{"formula": "MoSe2", "case": "sheet", "xc": "SCAN", "E_vac − E_CBM [eV]": 4.0}
{"formula": "ordered Sn₀.₂₅Ge₀.₇₅(101̄0) surface", "sg": "P3̄m1, no. 164", "case": "film thickness: 14.4 Å, termination: H", "xc": "DFT (LDA)", "E_vac − E_CBM [eV]": 3.8}